Calculated properties

[WC] Fe7Co5Ni2 (P2/m, monoclinic): density of states within about 0.4 eV of the Fermi level = 0.957 states/eV per atom, spin polarisation near the Fermi level = -65.95 %, largest spin moment on one atom = 2.719 μB